Calculated properties

We ran evGW@r²SCAN on GeSiCSn [I212121] (-1% uniaxial strain along [010]) and found that its theoretical minimum vertical band gap is 1.180 eV.
We ran HSEsol on BaCaMg$_4$Bi$_4$ [Cmme] and found that its theoretical minimum vertical band gap is 0.521 eV.
We ran GW (G₀W₀@HSE06) on I$_2$Br [C2] (+0.5% uniaxial strain along [100]) (remark: doubtful: the step to a band edge, which was taken from another method's bands, may not hold here) and found that its theoretical minimum vertical band gap is 3.194 eV.
When TaNO$_2$F$_6$ [C2/m] (at 1 GPa) is calculated with DD-PBE0, the theoretical minimum vertical band gap is 9.403 eV.